With r2SCAN with half a core hole, we obtain for an O atom (neighbours In at 2.12 Å (which has 6 O), In at 2.14 Å (5 O), In at 2.17 Å (6 O), In at 2.29 Å (6 O)) in non-crystalline In–Ga–Zn oxide with [In]:[Ga]:[Zn] = 4:1:1 (defect-free, quenched sample 5, 1 eV broadening, energy scale calibrated to ZnO's measured peak) (remark: such values missed their lab check; a learned potential made the glass) a rising-edge energy at 0.25 Mb in the O K-edge absorption spectrum of 531.74 eV, a centroid energy of the O K-edge absorption spectrum between 528 and 548 eV of 538.43 eV, an energy position of peak 1 of 3 in the O K-edge X-ray absorption near-edge structure of 533.7 eV, a position of the 2nd of 3 oxygen K-edge absorption peaks of 536.4 eV and an O K-edge photoabsorption peak location (no. 3 of 3) of 538.9 eV.
Calculations on inward diffusion of F at the Pd(111) surface (the most weakly bound atom of an adsorbed layer of 5.0 F atoms/nm² (3 per cell), with the others left on the surface, from its most stable site on the surface to that 2.15 to 4.3 Å deep) with BEEF-vdW + harmonic transition-state theory on rescaled rev-vdW-DF2 geometries and vibrations (remark: not checked against measurements; the saddle leads to a state with a displaced host atom) yield a log₁₀[k(200 °C)/s⁻¹] of -16.9, a log₁₀[k(300 °C)/s⁻¹] of -11.8 and a log₁₀[k(400 °C)/s⁻¹] of -8.2.
With LDA, we obtain for P42/nmc tetragonal Hf0.5Zr0.5O2, Pr on 6.25% of cation sites, compensating O vacancies on 1.56% of O sites (stress-free, one quasi-random Hf15Zr15Pr2O63 cell) (remark: not checked against measurements; the tetragonal cell is distorted, and is tetragonal only on average) a mean electronic dielectric constant of 5.33.
With r2SCAN + one-dimensional multiphonon theory with HSE06 coupling, we obtain for the Ge_Mg defect in MgO (No. 225) (net spin 1 μB at charge +1 and 0 μB at charge 0) (remark: one charge is never the lowest (negative U); from an extrapolated curve; other routes probably dominate; such values missed their lab check badly, and real capture can be far faster) a direct MPE electron capture cross section at 300 K (initial charge +1) of 7.6e-15 cm².